Hf3SiO8 (No. 71)
functional: LAK
remark: doubtful: it includes the strain energy of another functional's geometry
energy of mixing from SiO2 and HfO2 in the P42/mnm structure: 119.4 meV/atom